First-principles data

| formula | symmetry | case | theory | remark | result |
|---|---|---|---|---|---|
| LaIrIn₂ (0 1 0) surface | Cmcm | 10.2 Å slab | DFT-r2SCAN | - | surface energy 0.9 J/m2 |
| Ra₂TeH₂ | - | (101) surface slab, thickness ≈ 8 Å, indices referred to the ordered cell, F substituted for the outermost H | DFT-HSE06 | - | calculated smallest direct gap 2.090 eV |
| ordered Hf₀.₅Ti₀.₅N (0 1 0) surface | Pmmn | 8.7 Å slab | PET-OMAD-S (machine-learned potential) | - | surface energy 1.4 J/m2 |
| ScAg₂Zn (0 0 1) surface | Cmcm | 6.9 Å slab | DFT-PBEsol | - | surface energy 1.3 J/m2 |
| MnAg₂Au₆Cu₂ | C2/m | - | DFT-r2SCAN | - | volume per atom 16 Å³/atom |
| ordered MgS₀.₂₅Te₀.₇₅ | Pmn2₁ | Sb at the S position (Sb_S), sublattice concentration 1/4 | DFT (LDA) | doubtful: it includes the strain energy of another functional's geometry | ΔE_sub 3.8 eV |
| Ba₂SrIn | P4/mmm | Sn at the In position (Sn_In), x_Sn = 10% | DFT-HSE06 | - | electronic DOS in a window of about ±0.4 eV centered on the Fermi energy 0.821 states/eV per atom |
| TiNiSb | F-43m | Sn at the Sb position (Sn_Sb), sublattice concentration 1/8 | vdW-DF2 | - | electronic DOS in a window of about ±0.4 eV centered on the Fermi energy 1.463 states/eV per atom |